[optB88-vdW//rev-vdW-DF2] *CHCHCHCCHCH + *O → *CHCHCCHCCH + *OH on Rh(100) (remark: the same calculation in rev-vdW-DF2 missed its lab check): activation barrier from the separately adsorbed reactants = 1.64 eV
[r2SCAN+rVV10//rev-vdW-DF2] reaction Ir(Cp)* + O* → Ir(cyclo[CCHCHCHCH])* + OH* on Ir(100) (remark: the same calculation in rev-vdW-DF2 missed its lab check): activation barrier from the separately adsorbed reactants = 1.51 eV
[optB88-vdW//rev-vdW-DF2] the reaction Ru(CO)4* + O* → Ru(CO)3* + CO2* on Ru(0001) precovered with 10.1 O per nm², 1.59 nm² cell (remark: the same calculation in rev-vdW-DF2 missed its lab check on clean surfaces' barriers; a ligand is bound by another atom than usual; the barrier may be too high, as the path starts above the reactants' lowest state; the barrier may be too low, as DFT didn't follow the whole path; DFT didn't follow the whole path): activation barrier from the separately adsorbed reactants = 2.07 eV
[optB88-vdW//rev-vdW-DF2] *BH₃ + *F → *BH₂ + *HF on Pt(111) (remark: the same calculation in rev-vdW-DF2 missed its lab check; only an estimate, as no saddle converged; the top lies below the separated reactants or products): activation barrier from the separately adsorbed reactants = -0.18 eV
[r2SCAN+rVV10//rev-vdW-DF2] reaction Mo(C₆H₆)(CO)₃* + O* → Mo(C₆H₆)(CO)₂* + CO₂* on Mo(110) precovered with 9.1 O per nm², 1.75 nm² cell (remark: the same calculation in rev-vdW-DF2 missed its lab check on clean surfaces' barriers; the barrier may be far too high, as the path may not begin at the reactant's lowest pose): activation barrier from the separately adsorbed reactants = 4.78 eV
[r2SCAN+rVV10//rev-vdW-DF2] step Al(CH₃)₃I* + Cu* -> Al(CH₃)₂I* + Cu(CH₃)* over Al/Cu-terminated θ CuAl₂(101) (remark: the same calculation in rev-vdW-DF2 missed its lab check; the saddle is only one stage's, and another may be higher; DFT didn't follow the whole path): activation barrier from the separately adsorbed reactants = 0.56 eV
[optB88-vdW//rev-vdW-DF2] surface reaction AlF* + H* = Al* + HF* on the Al/Ru-terminated (110) facet of RuAl (remark: the same calculation in rev-vdW-DF2 missed its lab check; the top lies below the separated reactants or products): activation barrier from the separately adsorbed reactants = 2.29 eV